{"formula": "amorphous InGaZnO4 (cooled at 270 K/ps)", "case": "O atom (bonded to 2 In, 1 Ga and 1 Zn; to 2 In and 1 Zn without the defect; 3.31 Å from the defect) at interstitial H (charge -1; as a hydroxyl; nearest metals Zn at 2.4 Å, Zn at 2.4 Å, In at 2.5 Å, Ga at 2.6 Å and In at 2.6 Å)", "xc": "LAK on r²SCAN geometries", "remark": "such values missed their lab check; a learned potential made the glass; metals trap two of the electrons, and in HSE06 such forms are almost never as stable as charge +1", "¹⁷O quadrupole coupling constant (C_Q) [MHz]": -1.21}